First-principles data

DD-PBE0 on HSE06 geometries predicts that Al on Ga's site next to F on N's site in wurtzite GaN in P63mc (charge +1, spin 1/2, about Cs symmetry, nucleus: Al with 1 F at 1.81 Å and 3 N at 1.85 to 1.86 Å, part of the defect, 3.56 Å from the atom with the most spin) (remark: this charge is never the stable one; the isotropic part lacks core polarization) has an a_iso(²⁷Al) of 1.79 MHz and a ²⁷Al anisotropic hyperfine constant b (A∥ = a + 2b) of 1.49 MHz.

r2SCAN gives Os migration by the vacancy mechanism in RuSi in Pm-3m (on Ru's site, paired with a vacancy of Ru) (remark: not checked against measurements; sensitive to the numerical settings; activation energies built on it missed their lab check) an activation energy for migration in three dimensions of 4.79 eV and a highest transition-state energy among the impurity hops, referenced to the ground-state impurity–vacancy complex of 4.79 eV.

r2SCAN+rVV10 gives a 2-atom Zn cluster on monolayer MoTe2 (lowest flat-lying form) a d_min(Zn-Zn) in the cluster of 2.73 Å, a shortest adsorbate–Te(surface) distance of 3.25 Å, a Bader charge transfer from the cluster to the support (positive when the cluster loses electrons) of 0.11 e, a Hirshfeld net spin population N↑ − N↓ of the cluster of 0.0 μB and an E_adh (vs. isolated cluster at its as-adsorbed geometry, positive if bound) of 0.60 eV.

r2SCAN predicts that Zr_Ga-Ca_Ga in beta-Ga2O3 in No. 12 (global-minimum configuration found for each charge state) (remark: not checked against measurements) has a lowest principal elastic dipole moment at charge 0 (positive sign: defect expands the lattice) of 21.6 eV, an intermediate eigenvalue of the elastic dipole tensor in charge state 0 (positive for lattice expansion) of 23.7 eV and a largest principal value of the elastic dipole tensor in charge state 0 (positive for lattice expansion) of 26.5 eV.

PBEsol gives Sb_Ge-C_Ge in diamond-cubic Ge (at the measured lattice, charge +1, C3v symmetry, local vibrational mode: the highest of 2, 2-fold degenerate) a vibrational wavenumber in the harmonic approximation using a cell with 64 sites and a single k point of 523 1/cm.

harmonic transition-state theory on optB88-vdW//rev-vdW-DF2 predicts that the reaction Ru(PhEt)(chd)* → Ru(chd)* + PhEt* on Ru(10-11) (PhEt: ethylbenzene, chd: 1,3-cyclohexadiene) (remark: the same calculation in rev-vdW-DF2 missed its lab check on barriers; an adsorbate's ring lies on the surface, and has nearly left its metal; the path may rise further; only an estimate, as no saddle converged) has a log₁₀(k_−1/s⁻¹), reverse step, per site with θ = 1 for each reacting adsorbate, T = 300 °C of -20.3.

PBEsol predicts that wurtzite GaN with 8.33% Zn and 8.33% Zr on the cation sublattice ((0001) film, in-plane biaxial strain +2%, a single quasi-random Ga40Zn4Zr4N48 configuration) (remark: not checked against measurements) has a static dielectric constant perpendicular to c at fixed strain of 11.71 and a clamped static relative permittivity along the c axis of 14.77.

PW6B95-D3(BJ)//ωB97X-D3(BJ) predicts that gas-phase ligand exchange between IrH(CO)4 and Zn(C2H5)2 to form Ir(C2H5)(CO)4 and ZnH(C2H5) (remark: not checked against measurements) has a ΔH_rxn at 298 K of 43.2 kJ/mol.

PBEsol predicts that polar orthorhombic Hf0.75Zr0.25O2 with Ge substituting for 6.25% of the cations (stress-free, one Hf23Zr7Ge2O64 SQS, homogeneous ferroelectric reversal, oxygen shifting across the cation planes via the Pbcm phase) (remark: the same calculation in r2SCAN+rVV10 missed its lab check; real films switch at far lower fields) has a forward-switching intrinsic Ec, from the steepest gradient of the energy–polarization path of 18.1 MV/cm and an Ec (intrinsic, max. path slope, backward) of 18.1 MV/cm.

B3LYP-D4/C-PCM with no outer waters predicts that the uncharged aqueous species [Pb(H2PO4)2(H2O)3] (roughly square pyramidal, singlet, ligand bound by 2 phosphoryl O, protonated at phosphoryl O ×4; ligand, in any protonation state: phosphate) has a shortest Pb–phosphoryl O bond distance of 2.452 Å, a longest Pb–O(phosphoryl) distance of 2.486 Å, a shortest Pb–OH2 bond length of 2.632 Å and a largest Pb–Ow bond distance of 2.706 Å.

optB88-vdW//rev-vdW-DF2 gives Rh(EtCp)(cod) adsorbed on Rh(111) precovered with 5.7 NH per nm² (1.57 nm² cell, cod: 1,5-cyclooctadiene) (remark: the same calculation in rev-vdW-DF2 missed its lab check on clean surfaces; it binds differently on the clean surface) a change in E_ads with respect to the pristine surface (positive = less strongly bound) of 0.38 eV.

HSE06 predicts that a Ge vacancy defect near the (001) Ge/GeO2 interface (5.1 Å into the Ge from interface 1, Ge coordination 4) (remark: one site in one model) has a total spin magnetization in charge state -1 of 1 μB, a nearest Ge–Ge spacing across the vacancy for q = -1 of 3.32 Å and a peak single-atom spin from Hirshfeld population analysis, on Ge, in the -1 charge state of 0.14 μB.

harmonic transition-state theory on optB88-vdW//rev-vdW-DF2 predicts that the reaction Rh(CH2CHCH2)(CO)2* → Rh(CH2CHCH)(CO)2* + H* on Si-terminated MnP-type RhSi(011) (axes b < a < c) precovered with 7.6 I per nm² (lateral cell area: 1.58 nm²) (remark: the same calculation in rev-vdW-DF2 missed its lab check on clean surfaces' barriers; an adsorbed state may be short-lived; the layer rearranges into a higher form than its reference, and a lower one may exist; only an estimate, as no saddle converged; may be too fast, as any rise to the separated fragments isn't counted) has a base-10 logarithm of the forward reaction rate constant in s⁻¹ at 200 °C of -22.2, a base-10 logarithm of the forward reaction rate constant in s⁻¹ at 300 °C of -16.7 and a base-10 logarithm of the forward reaction rate constant in s⁻¹ at 400 °C of -12.8.

r2SCAN gives lithium interstitial at the 90-degree C-core basal-plane Shockley partial in SiC in No. 186 (4H polytype, Burgers vector 1/3⟨1-100⟩, line along ⟨11-20⟩, glide plane (0001), core structure: glide set, with the single-period reconstruction, one defect per 12.3 Å of line) (remark: this method missed its lab check in Si; the clean core has a lower form, which was corrected for) a segregation energy to the dislocation for charge state +1, sign chosen so that positive means attraction of 0.85 eV.

r2SCAN+rVV10 predicts that a neutral Bi atom on Ge's site in clean Ge(001)-(2×1) (lateral cell area of 1.28 nm²) has a mean nearest-neighbour Bi–host distance in the ninth atomic layer of 2.69 Å.

r2SCAN on PBEsol geometries predicts that 1/2⟨111⟩ screw dislocation with an He interstitial in Nb in No. 229 (dislocation with b = 1/2⟨111⟩ lying along ⟨111⟩, defect–image distance 8.5 Å along the line) (remark: this method missed its lab check in other metals; only the best place tried, as it's hardly bound or is repelled) has a binding energy to the dislocation (positive = attractive) of 0.00 eV.